PSG with a 1:8 P:Si atomic ratio (modeled as Si₃₂P₄O₇₄), reaction P-O + H2S → P-SH + H-O of one molecule with one P-O bond, at a single 1.59 Å bond chosen to give a low transition state and a low product, with the attacked P bonded to 4 O and the departing O bonded to 1 P and 1 Si at 136° to the bond by PBE0-D3(BJ) on r2SCAN+rVV10 geometries (remark: not checked against measurements; the glass is a bond-switching model) => reactant complex energy with respect to the isolated molecule and the empty glass -0.35 eV
organosilicate glass (SiCOH) with one methyl group to three Si (modelled as Si30C10O55H30), reaction Si-CH3 + H2S → Si-SH + CH4 of one molecule with one Si-CH3 bond, at one 1.84 Å bond picked for a low transition state, with the attacked Si bonded to 3 O and 1 C, and the leaving C to 3 H and 1 Si at angles of 111°, 111° and 111° to the bond by rev-vdW-DF2 on r2SCAN+rVV10 geometries (remark: not checked against measurements; the glass is a bond-switching model) => reactant complex energy with respect to the isolated molecule and the empty glass -0.36 eV
amorphous phase of InGaZnO₄, reaction Zn-O + H2 → Zn-H + H-O of one molecule with one Zn-O bond, at one 1.99 Å bond picked for a low product, with the attacked Zn bonded to 4 O, and the leaving O to 1 Ga, 1 Zn and 1 In at angles of 100° and 116° to the bond by rev-vdW-DF2 on r2SCAN+rVV10 geometries (remark: not checked against measurements; a learned potential made the glass; other bonds change too; the search is unsure in glasses with a metal; includes a lasting rearrangement of the glass) => reactant complex energy with respect to the isolated molecule and the empty glass 0.89 eV
SiBCN glass (H atomic fraction 8%, model stoichiometry Si₂₈B₂₄N₅₄C₈H₁₀), reaction B-N + HBr → B-Br + H-N of one molecule with one B-N bond, selected typical bond: 1.43 Å, target B coordination: 2 N and 1 C, leaving N coordination: 2 B and 1 Si, angles to the bond at that N: 107°, 120° by r2SCAN on r2SCAN+rVV10 geometries (remark: not checked against measurements; the glass is a bond-switching model; this glass's gap and easiest reactions may be those of defects) => reactant complex energy with respect to the isolated molecule and the empty glass -0.40 eV
amorphous phase of ZnSnO₃, reaction Zn-O + NH3 → Zn-NH2 + H-O of one molecule with one Zn-O bond, one representative 2.1 Å bond forming angles of 89°, 107° and 148° at O, with 6 O ligands on the attacked Zn and 3 Zn and 1 Sn on the leaving O by PBE0-D3(BJ) on r2SCAN+rVV10 geometries (remark: not checked against measurements; a learned potential made the glass; other bonds change too; the search is unsure in glasses with a metal; the energy may include a settling of the glass) => reactant complex energy with respect to the isolated molecule and the empty glass 1.00 eV
SiOCN glass (H atomic fraction 11%, model stoichiometry Si₄₀O₄₀N₁₈C₁₀H₁₄), reaction Si-N + CH3OH → Si-OCH3 + H-N of one molecule with one Si-N bond, one 1.72 Å bond picked for low TS energy, with 1 O and 3 N on the attacked Si and 1 H and 2 Si on the leaving N, whose other bonds make 116° and 116° with the reacting bond by rev-vdW-DF2 on r2SCAN+rVV10 geometries (remark: not checked against measurements; the glass is a bond-switching model) => reactant complex energy with respect to the isolated molecule and the empty glass -0.93 eV
amorphous SiO₂ (OH/Si = 1/6, modeled as Si₃₆O₇₅H₆), reaction Si-O + H2S → Si-SH + H-O of one molecule with one Si-O bond, one representative site, d(Si–O) = 1.59 Å, ∠Si–O–Si = 172°, attacked Si bound to 4 O, leaving O to 2 Si by rev-vdW-DF2 on r2SCAN+rVV10 geometries (remark: not checked against measurements; the glass is a bond-switching model) => reactant complex energy with respect to the isolated molecule and the empty glass 0.33 eV
p-OSG (SiCOH) with 2 CH3 per 3 Si (cell composition Si₂₇C₁₈O₄₅H₅₄), reaction Si-CH3 + HBr → Si-Br + CH4 of one molecule with one Si-CH3 bond, single typical site: bond length 1.84 Å, Si under attack with 3 O and 1 C neighbors, departing C with 3 H and 1 Si neighbors and angles to the bond of 110°, 110° and 112° by r2SCAN+rVV10 (remark: not checked against measurements; the glass is a bond-switching model) => reactant complex energy with respect to the isolated molecule and the empty glass -0.33 eV